DFT results

At the LDA on r²SCAN+rVV10 geometries level, the short-circuited Cu/PbTiO3/Cu heterostructure (tetragonal P4mm film, all layers (001)-oriented) (17 cation layers, TiO2-terminated, fcc Cu electrodes clamped to the film's in-plane lattice, abrupt interfaces, single-domain state) (remark: the same calculation in HSE06 missed its lab check; the electrode is strained by up to 8.7%; carriers spilled into the film in r2SCAN+rVV10, so barriers and fields reflect a pinned band edge, not the interface) shows an electron injection barrier at the electrode from which the polarization points away of 0.41 eV, a Schottky barrier for electrons Φ_Bn (P toward the contact) of -0.46 eV, a Φ_p (P pointing away from the interface) of 1.15 eV and an E_F − E_V at the interface that the polarisation points towards of 2.02 eV.
According to LDA on r²SCAN+rVV10 geometries, an orthorhombic (Pca2_1) Hf0.5Zr0.5O2(001) ferroelectric capacitor with Ti-terminated TiN(111) electrodes at zero bias (8 cation planes thick, ordered alloy, rock-salt TiN strained to fit the film, abrupt single-domain model, polarization counted from cubic fluorite, with 1 O added for each outermost cation at its top interface, polarized away from the top interface) (remark: the same calculation in HSE06 missed its lab check; the film became distorted at an interface) has a Schottky barrier for electrons Φ_Bn (P toward the contact) of 0.26 eV.
According to HSE06 band edges on the r²SCAN+rVV10 line-up, an orthorhombic (Pca2_1) HfO2(001) ferroelectric capacitor with Ti-terminated TiN(111) electrodes at zero bias (8 cation planes thick, rock-salt TiN strained to fit the film, abrupt single-domain model, polarization counted from cubic fluorite, with 1/2 O removed and 1/2 N added for each outermost cation at its top interface, polarized toward the top interface) (remark: this method missed its lab check; a band edge is near the Fermi level in r2SCAN+rVV10, so carriers may spill into the film; electrons in the film probably pin an interface's barrier) has an electron injection barrier at the electrode from which the polarization points away of 1.46 eV, a Schottky barrier for electrons Φ_Bn (P toward the contact) of 0.68 eV, a Φ_p (P pointing away from the interface) of 4.64 eV and an E_F − E_V at the interface that the polarisation points towards of 5.42 eV.
At the r²SCAN+rVV10 level, the short-circuited Al/PbTiO3/Al heterostructure (tetragonal P4mm film, all layers (001)-oriented) (16-cation-plane film, TiO2-terminated at the bottom and PbO-terminated at the top, Al (fcc) strained to the film in-plane lattice, sharp interfaces, single domain, polarization up, toward the top electrode) (remark: the same calculation in HSE06 missed its lab check; carriers spilled into the film in r2SCAN+rVV10, so barriers and fields reflect a pinned band edge, not the interface) shows an electron injection barrier at the electrode from which the polarization points away of -0.19 eV, a Schottky barrier for electrons Φ_Bn (P toward the contact) of 0.34 eV, a Φ_p (P pointing away from the interface) of 2.25 eV and an E_F − E_V at the interface that the polarisation points towards of 1.73 eV.
According to HSE06 band edges on the r²SCAN+rVV10 line-up, a shorted metal-ferroelectric-metal structure of Pca2_1 Hf0.5Zr0.5O2(001) with W(110) as top and bottom electrodes (ordered-alloy slab of 8 cation planes, bcc W strained to fit the slab, abrupt single-domain approximation, all terminating cations at the upper interface exchanged for Sc with 1/2 O taken out there for each, upward polarization with respect to cubic fluorite) (remark: this method missed its lab check; the film became distorted at an interface) has an electron injection barrier at the electrode from which the polarization points away of 1.82 eV, a Schottky barrier for electrons Φ_Bn (P toward the contact) of 1.21 eV, a Φ_p (P pointing away from the interface) of 3.93 eV and an E_F − E_V at the interface that the polarisation points towards of 4.54 eV.
At the PBEsol on r²SCAN+rVV10 geometries level, a shorted capacitor of polar (Pca21) ZrO2 (001) between LaO-ended LaNiO3(001) electrodes (8 cation planes thick, cubic perovskite LaNiO3 strained to fit the film, abrupt single-domain model, polarization counted from cubic fluorite) (remark: the same calculation in HSE06 missed its lab check; the electrode is strained by up to 5.7%; an electrode reconstructed) shows an electron injection barrier at the electrode from which the polarization points away of 2.48 eV, a Schottky barrier for electrons Φ_Bn (P toward the contact) of 2.14 eV, a Φ_p (P pointing away from the interface) of 1.33 eV and an E_F − E_V at the interface that the polarisation points towards of 1.67 eV.
According to LDA on r²SCAN+rVV10 geometries, a wurtzite Al0.67Sc0.33N(0001) film sandwiched between two Mo(110) electrodes under short-circuit boundary conditions (8 cation planes thick, ordered alloy with zigzag chains of the rarer cation, bcc Mo strained to fit the film, single domain, with Ga in place of all the outermost cations at its top interface, polarized away from the top interface) (remark: the same calculation in HSE06 missed its lab check; an interface reacted) has an electron injection barrier at the electrode from which the polarization points away of 0.41 eV, a Schottky barrier for electrons Φ_Bn (P toward the contact) of 1.18 eV, a Φ_p (P pointing away from the interface) of 2.50 eV and an E_F − E_V at the interface that the polarisation points towards of 1.74 eV.
At the r²SCAN+rVV10 level, the short-circuited Ag/KNbO3/Ag heterostructure (tetragonal P4mm film, all layers (001)-oriented) (17 cation planes thick, ending in NbO2, fcc Ag strained to fit the film, started as one domain, polarity named as it started) (remark: the same calculation in HSE06 missed its lab check; the film split into two opposed domains, so its polarization and field are only means; sensitive to the k-mesh; carriers spilled into the film in r2SCAN+rVV10, so barriers and fields reflect a pinned band edge, not the interface; rough, as the potential in the film isn't linear) shows an electron injection barrier at the electrode from which the polarization points away of -0.47 eV, a Schottky barrier for electrons Φ_Bn (P toward the contact) of -0.42 eV, a Φ_p (P pointing away from the interface) of 2.42 eV and an E_F − E_V at the interface that the polarisation points towards of 2.37 eV.
At the PBEsol with a finer k-mesh on r²SCAN+rVV10 geometries level, a shorted metal-ferroelectric-metal structure of Pca2_1 Hf0.5Zr0.5O2(001) with Mo(110) as top and bottom electrodes (N = 8 cation planes, ordered solid solution, bcc Mo coherently strained to the film, abrupt single-domain slab, P measured from cubic Fm-3m fluorite, one monolayer of Ti in place of the top electrode's first plane, polarized toward the top interface) (remark: the same calculation in HSE06 missed its lab check; a band edge is near the Fermi level in r2SCAN+rVV10, so carriers may spill into the film; electrons in the film probably pin an interface's barrier) shows an electron injection barrier at the electrode from which the polarization points away of 1.25 eV, a Schottky barrier for electrons Φ_Bn (P toward the contact) of 0.26 eV, a Φ_p (P pointing away from the interface) of 2.76 eV and an E_F − E_V at the interface that the polarisation points towards of 3.75 eV.
At the LDA on r²SCAN+rVV10 geometries level, a shorted capacitor of wurtzite Al0.67Sc0.33N (0001) between Pd(001) electrodes (8 cation planes thick, ordered alloy with zigzag chains of the rarer cation, fcc Pd strained to fit the film, abrupt single-domain model) (remark: the same calculation in HSE06 missed its lab check; the electrode is strained by up to 6.7%; an electrode reconstructed) shows an electron injection barrier at the electrode from which the polarization points away of 1.66 eV, a Schottky barrier for electrons Φ_Bn (P toward the contact) of 1.15 eV, a Φ_p (P pointing away from the interface) of 0.93 eV and an E_F − E_V at the interface that the polarisation points towards of 1.44 eV.
At the HSE06 band edges on the r²SCAN+rVV10 line-up level, a shorted Hf0.5Zr0.5O2-based FeCAP (Pca21 phase, (111) orientation) with Pt(111) electrodes (6 cation planes thick, ordered alloy, fcc Pt strained to fit the film, abrupt single-domain model, polarization counted from cubic fluorite, with Nb in place of all the outermost cations and 1/2 O added for each outermost cation at its top interface, polarized away from the top interface) (remark: this method missed its lab check; an electrode reconstructed) shows an electron injection barrier at the electrode from which the polarization points away of 2.34 eV, a Schottky barrier for electrons Φ_Bn (P toward the contact) of 2.84 eV, a Φ_p (P pointing away from the interface) of 3.37 eV and an E_F − E_V at the interface that the polarisation points towards of 2.88 eV.
At the TASK on r²SCAN+rVV10 geometries level, a shorted capacitor of polar (Pca21) Hf0.5Zr0.5O2 (111) between Ru(0001) electrodes (6 cation planes thick, ordered alloy, hcp Ru strained to fit the film, abrupt single-domain model, polarization counted from cubic fluorite, with Nb in place of the metal of the electrode's first plane at its top interface, polarized away from the top interface) (remark: the same calculation in HSE06 missed its lab check) shows an electron injection barrier at the electrode from which the polarization points away of 1.22 eV, a Schottky barrier for electrons Φ_Bn (P toward the contact) of 2.38 eV, a Φ_p (P pointing away from the interface) of 4.11 eV and an E_F − E_V at the interface that the polarisation points towards of 2.95 eV.